Computed values

a 4-layer stack of BN in Ab Bc Ca Ab stacking (anion positions in capital letters, lowest atomic plane first) was studied in LDA (remark: not checked against measurements), where its valence band maximum relative to the vacuum above equals -5.691 eV and its conduction band minimum relative to the vacuum above equals -1.798 eV. Within HSE06 on r²SCAN+rVV10 geometries, a 4-monolayer-thick MoSe2 film stacked AbA/BcB/CbC/BcB from bottom to top (anion positions in capital letters, lowest atomic plane first) (remark: not checked against measurements) is found to have a valence band maximum relative to the vacuum above (at Γ) of -5.457 eV, a share of the valence band maximum on layer 1 from the bottom of 9 %, a share of the valence band maximum on layer 2 from the bottom of 40 %, a share of the valence band maximum on layer 3 from the bottom of 41 %, a share of the valence band maximum on layer 4 from the bottom of 10 % and a conduction band minimum relative to the vacuum above (at 0.56 of the way from Γ to K) of -3.920 eV. the WSSe-on-WSe2 bilayer in metal-over-metal AbA CbC stacking (S-W-Se, S facing WSe2) (stacking order: bottom → top, anions: uppercase, in-plane lattices: strained to match) was studied in rev-vdW-DF2 with spin-orbit coupling (remark: not checked against measurements), where its valence band maximum relative to the vacuum above (at K) equals -4.428 eV, its share of the valence band maximum on layer 1 from the bottom equals 99 %, its share of the valence band maximum on layer 2 from the bottom equals 1 %, its conduction band minimum relative to the vacuum above (at K) equals -3.740 eV, its share of the conduction band minimum on layer 1 from the bottom equals 0.00 % and its share of the conduction band minimum on layer 2 from the bottom equals 100 %. antiparallel bilayer HfSe2 with AbC AcB stacking (layers pressed together at 1 GPa, registry given from bottom to top, anions as capital letters) was studied in rev-vdW-DF2 (remark: not checked against measurements), where its valence band maximum relative to the vacuum above equals -5.578 eV and its conduction band minimum relative to the vacuum above equals -5.169 eV. an AbC BcA-stacked parallel SnS2-on-HfS2 heterobilayer (stacking order: bottom → top, anions: uppercase, in-plane lattices: strained to match) was studied in rev-vdW-DF2 with spin-orbit coupling (remark: not checked against measurements), where its valence band maximum relative to the vacuum above (at Γ) equals -6.571 eV, its share of the valence band maximum on layer 1 from the bottom equals 99 %, its share of the valence band maximum on layer 2 from the bottom equals 1 %, its conduction band minimum relative to the vacuum above (at M) equals -5.526 eV, its share of the conduction band minimum on layer 1 from the bottom equals 46 % and its share of the conduction band minimum on layer 2 from the bottom equals 54 %. Within rev-vdW-DF2, an AbA-BaB-stacked bilayer of Janus H-MoSTe (S-Mo-Te, bottom to top) on MoSe2 (stacking order: bottom → top, anions: uppercase, in-plane lattices: strained to match) (remark: not checked against measurements) is found to have a valence band maximum relative to the vacuum above of -3.947 eV and a conduction band minimum relative to the vacuum above of -3.531 eV. an NbOI2-type monolayer of NbOCl2 (at +2% strain along the halogen-bridged axis with the other axis held, relaxed from a polar start) was studied in r²SCAN+rVV10 (remark: not checked against measurements), where its valence band maximum relative to the vacuum above (at X) equals -6.232 eV and its conduction band minimum relative to the vacuum above (at Y) equals -5.208 eV. Within LDA, a stack of α-In2Se3-type Ga2Se3 (fourfold side down), α-In2Se3-type Ga2Se3 (fourfold side up) and α-In2Se3-type Ga2Se3 (fourfold side down) (bottom to top) in AbBcA BcAaB AbBcA stacking (sites lettered from the bottom, anions in capitals) (remark: not checked against measurements) is found to have a valence band maximum relative to the vacuum above of -6.132 eV and a conduction band minimum relative to the vacuum above of -5.425 eV.